First-principles data

Crystal; Symmetry; Functional; Result; experiment
rock-salt SrO; Fm-3m; HSE; calculated electronic band gap 4.77 eV; band gap 5.8 eV
Ni3Sn; Fm-3m; PET-OMat-S (machine-learned potential); formation energy per atom -0.13 eV/atom; Ni3Sn (LT, P63/mmc): formation enthalpy -99.6 kJ/mol, or -0.258 eV/atom (298 K, nominal composition Ni0.74Sn0.26, tin solution calorimetry)